Computed values

Calculations on the etch step (*N)2(*NH)SiCl + HF(g) + H2O(g) → (*N)2(*NH)SiF + HCl(g) + H2O(g) (HF replacing Cl, with H2O as the proton's relay) on β-Si3N4(0001) with 6.0 NH2 and 6.0 NH per nm² (1.50 nm² cell) with transition-state theory on rev-vdW-DF2//r2SCAN+rVV10 (remark: r2SCAN+rVV10 missed its lab check on barriers) yield a decadic logarithm of the barrier-crossing rate constant in s⁻¹ from the adsorbed state at 25 °C of -12.3, a decadic logarithm of the barrier-crossing rate constant in s⁻¹ from the adsorbed state at 250 °C of -1.4 and a decadic logarithm of the barrier-crossing rate constant in s⁻¹ from the adsorbed state at 600 °C of 4.4. With harmonic transition-state theory on rev-vdW-DF2, we obtain for the reaction CH3C(CH3)OH* → CH3C(CH3)O* + H* on Mo(110) (remark: this method missed its lab check on barriers) a log₁₀ of the forward rate constant kf (s⁻¹) at 200 °C of 9.0, a log₁₀ of the forward rate constant kf (s⁻¹) at 300 °C of 9.7, a log₁₀ of the forward rate constant kf (s⁻¹) at 400 °C of 10.2 and a log10 kb (s⁻¹ per site, unit coverages) at 300 °C of -3.3. With ωB97M-V/SMD//B3LYP-D4, we obtain for aqueous SiF-NH at a corner of the cage Si4(NH)6, whose other corners bear H (reactant state, dash marks the bond to be attacked) a Si-N WBO (bond to leaving group) of 0.77, a partial charge on the central Si from IAO population analysis of 1.85 e, an intrinsic atomic orbital (IAO) charge of the departing nitrogen of -1.21 e, a highest occupied molecular orbital (HOMO) energy of -9.376 eV and a lowest unoccupied MO energy (orbital may be spatially diffuse) of 0.740 eV. Calculations on C on Si's site next to a vacancy of Si in 4H-SiC (P63mc) (4H polytype, charge -3, spin 1/2, on the hexagonal site of Si and the quasi-cubic site of Si, about Cs symmetry, nucleus: C with 3 Si at 1.77 to 1.78 Å, 3.42 Å from the atom with the most spin, mean of 2 alike) with r2SCAN on HSE06 geometries (remark: in a test radical the isotropic part was over 25% off the all-electron value) yield an isotropic ¹³C hyperfine coupling constant of 11.6 MHz and a ¹³C anisotropic hyperfine parameter b (A∥ = a + 2b) of 3.54 MHz. With r2SCAN+rVV10, we obtain for the reaction OH* + CF3COOH → O2CCF3* + H2O (surface group's replacement) on α-cristobalite SiO2(101) terminated by 4.9 non-geminal single silanol groups per nm² (cell cross-section 1.63 nm² parallel to the surface) (remark: the saddle covers only a later part of the step) a ZPE contribution to the surface reaction barrier Ea, referenced to the adsorbed reactant of 0.00 eV and a zero-point vibrational energy (ZPVE) correction to the TS energy, relative to the separated reactants of 0.04 eV. Calculations on Cl at the (10-13)[1-210] symmetric tilt grain boundary of hcp Ru (solute on the Ru site 1.6 Å away from the interface plane, boundary area of 0.67 nm² per solute atom) with DFT (r2SCAN) (remark: this method missed its lab check) yield a dopant or impurity segregation energy, bulk Ru substitutional site as zero (negative if trapped) of -0.52 eV. Calculations on the Sn_Si–C_i complex in Si (charge +1, Cs symmetry, local vibrational mode: the highest of 2) with DFT (r2SCAN) yield a harmonic isotope shift ν(¹³C) − ν(¹²C) for substitution of the defect C atom of -31.7 cm⁻¹. With r2SCAN on HSE06 geometries, we obtain for the point defect N_i in baddeleyite (ZrO2) (charge 0, spin 1/2, about C1 symmetry, nucleus: O with 4 Zr at 2.17 to 2.29 Å, 2.77 Å from the atom with the most spin) (remark: this charge is never the stable one; in a test radical the isotropic part was over 25% off the all-electron value) an isotropic part of the ¹⁷O hyperfine tensor of -16.0 MHz and a uniaxial hyperfine constant b of the oxygen-17 nucleus (A∥ = a + 2b) of -5.25 MHz. With hybrid DFT (HSE06), we obtain for HfGeTe (P4/nmm) (r²SCAN geometry) an average Fermi velocity of 9.24 ×10⁵ m/s. Calculations on NF3 on the bare Ta-terminated θ-TaN(0001) surface (coverage 1.12 per nm², reacted: split into N (on Ta) and 3 × F (on Ta), 3 F-N bonds opened) with rev-vdW-DF2 (remark: the same calculation in r2SCAN+rVV10 missed its lab check; the surface is metastable, as it has a lower form; other products may be lower) yield a reactive adsorption energy relative to the gas-phase molecule (negative = exothermic) of -15.47 eV. Calculations on a free-standing HfO2 slab (parent phase: monoclinic P21/c, orientation: (100), cation layers: 6) (after replacement of 1 O with 1 NH per 27 Å² on each of the two surfaces) with one-shot HSE06 on r2SCAN+rVV10 orbitals and geometries (remark: not checked against measurements; sensitive to the arrangement of H) yield an IP − IP_bare (each from the bulk valence band edge and averaged over both faces) of -1.58 eV. With DFT-PBEsol, we obtain for In-substituted wurtzite GaN (33.3% cation-site substitution) ((0001) film, εxx = εyy = +3%, single SQS cell (Ga32In16N48)) (remark: not checked against measurements) a unit-cell dimension a of 3.398 angstrom and a unit-cell edge c of 5.262 angstrom. Calculations on the gas-phase reaction Ge2H6 → GeH2(GeH3) + H with a collision-limit estimate on ωB97M-V//PBE0-D3(BJ) (remark: not checked against measurements) yield a log10 k∞ (s⁻¹), upper bound, 200 °C of -20.1, a log10 k∞ (s⁻¹), upper bound, 300 °C of -13.5 and a log10 k∞ (s⁻¹), upper bound, 400 °C of -8.9. With LC-ωPBE-D3(BJ)/SMD//B3LYP-D4, we obtain for the aqueous HCl etch reaction that breaks the Al-O bond of [Al(OH)3-OSi(OH)3]⁻ (Al-silicate model cluster) (explicit solvation by 3 extra waters, 1 molar etchant in preassociated form, bond from metal to entering group formed first) (remark: this method missed its lab check; the change with temperature is unreliable; the metal has fewer neighbors than in many solids, so may react far more easily than its film; the metal may hold too few waters; ωB97M-V's barriers on metals are below measured ones; forms with a further bridge, which can be much lower, were left out) a log10 k (Eyring, per bond, k in s⁻¹, 80 °C, 1 M preassociated etchant) of 5.3. With DFT (r2SCAN), we obtain for wurtzite AlN alloyed with Zn and Si at 8.33% and 8.33% of the cation sites, respectively ((0001) film, εxx = εyy = +1%, single SQS cell (Al40Zn4Si4N48)) (remark: not checked against measurements) a unit-cell dimension a of 3.136 angstrom and a unit-cell edge c of 4.967 angstrom. With hybrid DFT (HSE06), we obtain for the O-site F dopant in amorphous InGaZnO (In/Ga/Zn = 4/2/3) (EF = E_CBM, μ referenced to ½F2 and ½O2) (remark: a learned potential made the glass; not checked against measurements) a root-mean-square deviation of the formation energy from its site average, charge +1 of 0.31 eV. With DFT (r2SCAN), we obtain for an O atom (bonded to 1 In and 2 Ga; 2.11 Å from the defect) at interstitial H (charge +1; as a hydroxyl; nearest metals In at 2.6 Å, In at 2.6 Å, Zn at 2.8 Å, Ga at 3.0 Å and Ga at 3.0 Å) in a-InGaZnO4 (low density, 5.53 g/cc) (remark: such values missed their lab check; a learned potential made the glass) a C_Q (e²qQ/h) of ¹⁷O of 4.37 MHz and an EFG asymmetry parameter η of 0.09. With r2SCAN+rVV10, we obtain for rearranged F-containing amorphous Al2O3 after adsorption of 5.4 HF/nm² (simulation cell with a 1.11 nm² cross-section parallel to the surface) (remark: a rebuilt layer, which a real surface needn't reach; from a provisional projection; one patch of a glass that a learned potential made) a mean ICOHP of the intact O–Al back bonds before modification, for surface O bonded to 1 H of the added atoms of -6.03 eV and a mean ICOHP of the intact O–Al back bonds after modification, for surface O bonded to 1 added H of -5.64 eV. Calculations on CH3CN on Al/Ni-terminated NiAl(110) with RPBE//rev-vdW-DF2 (remark: the same calculation in rev-vdW-DF2 missed its lab check) yield a chemisorption or physisorption energy (negative if bound) of -0.13 eV and a formation energy taking CH4(g), NH3(g) and H2(g) as reference states of 3.36 eV. With transition-state theory on optB88-vdW//r2SCAN+rVV10, we obtain for the reaction Mo(NMe2)4 → C8H23MoN4* + H* (by C-H scission; Mo(NMe2)4 = tetrakis(dimethylamido)molybdenum) at a full inhibitor layer of acetic acid (bound by AcOH → C2H3O2* + ½ H2; 7.4 per nm²), less one molecule per cell, on bare W(110) surface (1.48 nm² supercell, gas pressure 10 Pa) (remark: not checked against measurements; a product has no bond to the surface, and might desorb; an unconfirmed saddle; the inhibitors move aside, over an unknown barrier; with estimated vibrations) a common logarithm of the rate coefficient for the reverse process (per second) at 250 °C of -0.5. Calculations on an O atom (bonded to 4 In; 3.43 Å from the defect) at interstitial H (charge -1; as H on metal; nearest metals In at 1.9 Å, In at 2.1 Å, In at 2.9 Å, In at 3.2 Å and In at 3.7 Å) in amorphous In-Ga-Zn oxide (In:Ga:Zn = 3:1:1) with HSE06 on r2SCAN geometries (remark: such values missed their lab check; a learned potential made the glass; usually not the lowest form at this charge; includes a lasting rearrangement of the glass) yield a C_Q (e²qQ/h) of ¹⁷O of -3.07 MHz. With PBEsol ΔSCF on HSE06 geometries, we obtain for an O atom (bonded to 2 Ga at 1.94 to 2.12 Å, 1 Zn at 2.05 Å and 1 In at 2.18 Å; 6.6 Å into the amorphous InGaZnO4 from the interface) in a stack of a-SiO2 on a-InGaZnO4 (remark: atoms' shifts narrowly missed their lab check; one small model of the interface) an O 1s binding energy shift relative to the average inside the amorphous InGaZnO4 of 0.30 eV, an initial-state contribution to the O 1s core-level shift relative to the mean line inside the amorphous InGaZnO4 of 0.32 eV and a final-state (relaxation) component of the O 1s chemical shift referenced to the mean peak position inside the amorphous InGaZnO4 of -0.02 eV. Calculations on an unsupported (010) film with a thickness of 1.17 nm, made of NiSi (Pnma) (slab of 7 atomic layers, ordered F adlayer (3.5 atoms/nm²) on the top surface, 300 K, transport along [100]) with DFT (r2SCAN) (remark: not checked against measurements) yield a width-normalised ballistic conductance for a chemical potential shift of -0.2 eV of 7.07 G₀/nm, a width-normalised ballistic conductance for a chemical potential shift of -0.1 eV of 7.69 G₀/nm, a width-normalised ballistic conductance for a chemical potential shift of +0.1 eV of 8.90 G₀/nm and a width-normalised ballistic conductance for a chemical potential shift of +0.2 eV of 8.52 G₀/nm. With scalar-relativistic r2SCAN, we obtain for an isolated pair of neutral Ni and Pd atoms (lowest electronic state found, spin-unrestricted) a total spin squared ⟨S²⟩ at an interatomic distance of 0.7 Å of 0.00, a total spin squared ⟨S²⟩ at an interatomic distance of 0.8 Å of 0.00, a total spin squared ⟨S²⟩ at an interatomic distance of 0.9 Å of 0.00, a total spin squared ⟨S²⟩ at an interatomic distance of 1 Å of 0.00, a total spin squared ⟨S²⟩ at an interatomic distance of 1.1 Å of 0.30 and a total spin squared ⟨S²⟩ at an interatomic distance of 1.2 Å of 0.21.